DFT results

Cd₃Hg₃SeTe₅ [P1, #1], neutral cadmium vacancy (site 3 of 3), 24-atom supercell, referenced to the pure elements
functional: PBEsol
formation enthalpy: 2.16 eV

Zr3Ti3GaSb2 [P-62m]
functional: PBEsol+DMFT
long-time d-shell moment in the paramagnet (maximum over sites): 0.089 μB
largest instantaneous d-shell magnetic moment: 1.645 μB
ratio of the quasiparticle effective mass to the band mass: 1.110

CaIrGa₃ [I4mm, #107], (100) slab, 8.4 Å slab
functional: HSE06
E_vac − E_F: 3.55 eV

TaWS3Se [Cm], sheet, 3 layers
functional: HSE06+D3(BJ)
remark: doubtful
E_vac − E_F: 6.09 eV

BaAgAlGe₂ [I4̄m2, #119]
functional: vdW-DF2
mean density of states in a window of roughly ±0.4 eV centred on E_F: 0.341 states/eV per atom

MnAs₂F₁₂ [P1̄, #2], 2D form, 2 layers thick
functional: r2SCAN+rVV10
maximum atom-resolved spin moment: 4.444 μB

TiNb₃Mo₂Al₄ [P1, #1]
functional: PET-OMAD-S (machine-learned potential)
compression modulus: 148 GPa

Ga₆AlN₇ [I4̄m2, #119]
functional: AK13
mean electronic dielectric constant ε_∞: 5.042
mean long-wavelength refractive index: 2.245